Computed values

Compound	Case	Theory	Remark	E_LUMO − E_vac of the slab (after the step, any gaseous product desorbed) [eV]
H-Si(111) surface with each top Si atom singly terminated	etch step (*Si)3Si• + CH3F(g) → (*Si)3SiF + CH3(g) (the dangling bond taking F from CH3F), supercell cross-section 1.15 nm²	HSE06-D3(BJ)//r2SCAN+rVV10	its k-points omit Γ, so the gap may be too wide	-3.66